Computed values

formula; case; method; remark; Si 2p BE shift vs. the same atom without the defect [eV]
Mo(110)/a-SiO2/Mo(110) MIM structure with 1.8 added oxygen atoms per nm²; "Si atom (bonded to 3 O at 1.65 to 1.71 Å and 1 C at 1.84 Å; bonded to the added C; 3.0 Å into the amorphous SiO2 from the electrode's outer plane) at C on O's site (1.4 Å outside the electrode's outer plane) in a stack"; LAK ΔSCF on r²SCAN geometries; "atoms' shifts narrowly missed their lab check; one small model of the interface; the stack has a lower, rebuilt form; the frozen core made Si's shifts 12% too large in test molecules"; -0.94